Calculated properties

[SevenNet-l3i5 (machine-learned potential)] HfO2 (space group Pbca), N substituting for O (4-fold site), 1 in 32: substitution energy = 4.82 eV
[PBEsol] cubic LuIn₃ (space group No. 221), scandium incorporated on the lutetium sublattice (Sc(Lu)), site fraction 1/8: substitution energy = 0.06 eV
[SevenNet-0 (machine-learned potential)] hexagonal CrFeB₄ (space group No. 187), nickel incorporated on the iron sublattice (Ni(Fe)), site fraction 1/4: substitution energy = 0.67 eV
[LDA] MoSTe (space group Cm), V substituting for Mo (site 1 of 3), 1 in 9: substitution energy = -0.15 eV
[r2SCAN+rVV10] tetragonal AlPO₄ (space group No. 82), germanium incorporated on the aluminum sublattice (Ge(Al)), site fraction 1/5: substitution energy = 6.74 eV
[PBEsol] Zr2V3Fe (space group R-3m), Ti substituting for Zr, 1 in 8: substitution energy = 0.01 eV
[r2SCAN+rVV10] orthorhombic ThWB₄ (space group No. 65), manganese incorporated on the tungsten sublattice (Mn(W)), site fraction 1/4 (remark: doubtful: it includes the strain energy of another functional's geometry): substitution energy = 0.00 eV
[r2SCAN] C40 MoSi₂, tantalum incorporated on the molybdenum sublattice (Ta(Mo)), site fraction 1/9 (remark: doubtful: it includes the strain energy of another functional's geometry): substitution energy = 0.12 eV
[LDA] orthorhombic Nb₄CN₃ (space group No. 35), selenium incorporated on the carbon sublattice (Se(C)), site fraction 1/4: substitution energy = 1.81 eV
[PBE+D3(BJ)] trigonal PtSeTe (space group No. 156), chlorine incorporated on the tellurium sublattice (Cl(Te)), site fraction 1/9: substitution energy = 0.52 eV
[PET-OMat-S (machine-learned potential)] β-InSe, chlorine incorporated on the selenium sublattice (Cl(Se)), site fraction 1/16 (remark: doubtful: it includes the strain energy of another functional's geometry): substitution energy = -0.11 eV
[LDA] trigonal In₃P₂As (space group No. 164), carbon incorporated on the phosphorus sublattice (C(P)), site fraction 1/8 (remark: doubtful: it includes the strain energy of another functional's geometry): substitution energy = 3.74 eV
[PBEsol] tetragonal RuNiSi₄ (space group No. 123), palladium incorporated on the ruthenium sublattice (Pd(Ru)), site fraction 1/4: substitution energy = -0.01 eV
[SevenNet-0 (machine-learned potential)] monoclinic BaSrPd₄As₄ (space group No. 12), antimony incorporated on the arsenic sublattice (Sb(As)) (site 1 of 2), site fraction 1/12: substitution energy = 0.15 eV
[AM05] O3-type NaCrS₂, phosphorus incorporated on the sulfur sublattice (P(S)), site fraction 1/14 (remark: doubtful: it includes the strain energy of another functional's geometry): substitution energy = 2.16 eV
[PBEsol] monoclinic Ga₃AsSb₂ (space group No. 8), indium incorporated on the gallium sublattice (In(Ga)) (next to 2 As and 2 Sb), site fraction 1/15: substitution energy = 0.14 eV
[PBE] 6H-SiC (space group P63mc), N substituting for C (site 2 of 3), 1 in 24 (remark: doubtful): substitution energy = -0.09 eV
[PBEsol] monoclinic HfTaMoSi₆ (space group No. 3), tungsten incorporated on the tantalum sublattice (W(Ta)), site fraction 1/4: substitution energy = 0.64 eV
[PBE+D3(BJ)] triclinic Bi₃Sb₃Se₄Te₅ (space group No. 1), arsenic incorporated on the selenium sublattice (As(Se)) (next to 3 Bi), site fraction 1/8: substitution energy = 1.00 eV
[PBEsol] monoclinic Co₂PtPdSi₄ (space group No. 6), nickel incorporated on the cobalt sublattice (Ni(Co)) (next to 2 Co, 2 Pt and 6 Si), site fraction 1/8: substitution energy = 0.18 eV
[LAK] In3P2Sb (space group P3m1), Te substituting for P (site 1 of 2), 1 in 8 (remark: doubtful: it includes the strain energy of another functional's geometry): substitution energy = 0.55 eV
[r2SCAN+D3(BJ)] trigonal Zn₃In₂S₆ (space group No. 156), aluminum incorporated on the zinc sublattice (Al(Zn)) (site 3 of 3), site fraction 1/9: substitution energy = 0.81 eV
[PBEsol] rhombohedral PbSnPCl (space group No. 160), selenium incorporated on the phosphorus sublattice (Se(P)), site fraction 1/7: substitution energy = -0.48 eV
[PBEsol] TiSTe, chlorine incorporated on the sulfur sublattice (Cl(S)) in a sheet, biaxial ε∥ = +3%, doping level 1 in 12: substitution energy = -0.15 eV
[PBE] AgAlTe2 (space group Pm), Ni substituting for Ag (site 2 of 4), 1 in 8 (remark: doubtful: it includes the strain energy of another functional's geometry): substitution energy = -0.16 eV
[LDA] InGaSeTe (space group P3m1), N substituting for Se (next to 3 In), 1 in 8 (remark: doubtful: it includes the strain energy of another functional's geometry): substitution energy = 2.27 eV
[PBE+D3(BJ)] In3GaSe4 (space group P3m1), Cl substituting for Se (site 1 of 4), 1 in 16: substitution energy = 0.23 eV
[PBE] hexagonal PdBi (space group No. 194), cadmium incorporated on the bismuth sublattice (Cd(Bi)), site fraction 1/16: substitution energy = 0.23 eV
[r2SCAN] LiCdC12 (space group P6/mmm), Pb substituting for Cd, 1 in 4 (remark: doubtful: it includes the strain energy of another functional's geometry): substitution energy = 1.57 eV
[MACE-MPA-0+D3(BJ) (machine-learned potential)] Ca2NCl (space group R-3m), Si substituting for N, 1 in 7: substitution energy = 3.54 eV
[r2SCAN+rVV10] trigonal ZrSnS₄ (space group No. 156), indium incorporated on the tin sublattice (In(Sn)), site fraction 1/4 (remark: doubtful: it includes the strain energy of another functional's geometry): substitution energy = 0.78 eV
[r2SCAN] rhombohedral NaLiNb₂O₆ (space group No. 146), hydrogen incorporated on the oxygen sublattice (H(O)) (4-fold site), site fraction 1/24: substitution energy = 4.87 eV